First-principles data

Formula & Functional & Calculated minimum direct band gap [eV] \\
\hline
kesterite SnAg₂CdS₄ & r2SCAN+rVV10 & 0.772 \\